r2SCAN with half a core hole run on amorphous InGaZnO4 generated with a cooling rate of 270 K/ps, O atom (of a hydroxyl; neighbours Ga at 1.89 Å (which has 4 O), Zn at 2.00 Å (4 O), In at 2.48 Å (6 O); H at 1.017 Å; 1.02 Å from the defect) at interstitial H (charge +1; as a hydroxyl; nearest metals Zn at 2.4 Å, In at 2.6 Å, Ga at 2.6 Å, In at 2.8 Å and In at 2.9 Å), 1 eV smearing, energy calibration from the experimental ZnO peak position (remark: such values missed their lab check; a learned potential made the glass) finished: O K-edge onset energy (σ = 0.25 Mb) = 534.02 eV, normalized first moment of the O K-edge XAS spectrum over 528–548 eV = 540.51 eV, energy of the 1st of 2 peaks in the oxygen K-edge X-ray absorption spectrum = 537.3 eV, position of the 2nd of 2 oxygen K-edge absorption peaks = 541.6 eV
r2SCAN+rVV10 run on α-cristobalite SiO2(101) with 4.9 single silanols per nm², reaction Hf-O-H* + Hf(NMe2)4 → Hf-O-Hf(NMe2)3* + HNMe2 (next cycle's ligand exchange; following O-H* + HfCl4 → O-HfCl3* + HCl and then O-HfCl3* + H2O → O-HfCl2(OH)* + HCl and then O-HfCl2(OH)* + H2O → O-HfCl(OH)2* + HCl and then O-HfCl(OH)2* + H2O → O-Hf(OH)3* + HCl; the grafted Hf is bonded to one O and one OH of the surface), 1.63 nm² cell (remark: other bonds change too) finished: Hf-O bond length of the newly formed bond in the product = 1.96 angstrom
rev-vdW-DF2 run on Ru(CH2CHCHCH2) adsorbed on Ru(0001) (remark: this method missed its lab check) finished: energy of formation from Ru(s), CH4(g) and H2(g) = 3.79 eV
HSE run on monoclinic HfO2 (P21/c), P on Hf's site (remark: this method missed its lab check) finished: highest stable charge state = 1 e, q_min (lowest stable charge state) = -1 e
r2SCAN+rVV10 run on mono-H-terminated Si(111), one H per top-layer Si, etch step (*Si)3SiF + HF(g) + H2O(g) → (*Si)2SiF2 + *SiH + H2O(g) (HF breaking the Si-Si back bond, with H2O as the proton's relay), 1.15 nm² supercell (remark: not checked against measurements; other bonds change too) finished: ΔE (separated reactants → separated products) = -0.63 eV, energy change from the separated reactants to the products as adsorbed, desorption not included = -0.84 eV, desorption energy of the product molecule = 0.21 eV